Computed values

Crystal	System	Functional	Remark	Mean length of the bonds involved in the stretch [Å]	Longitudinal Cartesian force constant between the bonded atoms [eV/Å²]	Contribution of the assigned motion to the band [%]
α-cristobalite SiO2(101) with 4.9 single silanols per nm²	band of the Hf-N stretch of N bonded to two C and Hf (mixed with the N-C stretch of CH2 bonded to C and N; the 2nd highest in wavenumber of 3 such; one mode per cell) at the reacting site after the step O-H* + Hf(NEtMe)4 → O-Hf(NEtMe)3* + HNEtMe, 1.6 nm² cell	r2SCAN+rVV10	the product may have lower forms	2.038	17.2	34